Task: estimate the r²SCAN result for Ag<sub>3</sub>Ca<sub>2</sub>AsO<sub>6</sub> (C2/m).
Answer: O 2p orbital occupancy per atom 5.1 and occupied O 2p band center relative to the valence band maximum -3.09 eV

Task: estimate the r²SCAN result for Zr<sub>2</sub>Y (Cmcm).
Answer: Y 4d orbital occupancy per atom 2.2, occupied Y 4d band center relative to the Fermi level -1.06 eV, Zr 4d orbital occupancy per atom 3.0 and occupied Zr 4d band center relative to the Fermi level -1.23 eV

Task: estimate the r²SCAN result for Pd<sub>5</sub>MgYSi<sub>2</sub> (P4/mmm).
Answer: Y 4d orbital occupancy per atom 2.0, occupied Y 4d band center relative to the Fermi level -3.10 eV, Pd 4d orbital occupancy per atom 9.3, occupied Pd 4d band center relative to the Fermi level -3.63 eV, Si 3p orbital occupancy per atom 3.1 and occupied Si 3p band center relative to the Fermi level -4.09 eV

Q: What does r²SCAN give for ZnCuPtNi (F-43m)?
A: The Ni 3d orbital occupancy per atom is 9.0, the occupied Ni 3d band center relative to the Fermi level is -1.30 eV, the Pt 5d orbital occupancy per atom is 9.3, the occupied Pt 5d band center relative to the Fermi level is -3.48 eV, the Cu 3d orbital occupancy per atom is 9.8 and the occupied Cu 3d band center relative to the Fermi level is -2.61 eV.

Task: estimate the r²SCAN result for ScY<sub>3</sub>La<sub>4</sub>S<sub>8</sub> (R-3m).
Answer: S 3p orbital occupancy per atom 4.6 and occupied S 3p band center relative to the Fermi level -5.04 eV

Q: What does r2SCAN+rVV10 give for Ca2La4As3N2 (I4/mmm)?
A: The La 5d orbital occupancy per atom is 1.7, the occupied La 5d band center relative to the Fermi level is -2.84 eV, the La 4f orbital occupancy per atom is 0.2, the occupied La 4f band center relative to the Fermi level is -2.20 eV, the As 4s orbital occupancy per atom is 1.6 and the occupied As 4s band center relative to the Fermi level is -10.39 eV.

Q: What does r²SCAN give for OsY<sub>2</sub>Li (Fm-3m)?
A: The Y 4d orbital occupancy per atom is 2.2, the occupied Y 4d band center relative to the Fermi level is -1.73 eV, the Os 5d orbital occupancy per atom is 7.3 and the occupied Os 5d band center relative to the Fermi level is -1.71 eV.

Task: estimate the r2SCAN+rVV10 result for C<sub>17</sub>H<sub>17</sub>N<sub>3</sub>O (P2<sub>1</sub>).
Answer: C 2p orbital occupancy per atom 2.8, occupied C 2p band center relative to the valence band maximum -4.51 eV, H 1s orbital occupancy per atom 0.7, occupied H 1s band center relative to the valence band maximum -5.04 eV, O 2p orbital occupancy per atom 4.4 and occupied O 2p band center relative to the valence band maximum -3.77 eV